Simulation summary

crystal, case, theory, remark, "defect formation energy at the lowest-energy site (q = -1, only the hydride counted for q = -1) [eV]"
a-Sn-Zn-O (Sn:Zn = 1:1) containing an H_i defect, "155-atom cell, configuration 2, Fermi energy at the conduction band edge, ½H2 reference", HSE06 (relaxed in HSE06), a learned potential made the glass; not checked against measurements; corrected for the glass's own relaxation, 0.54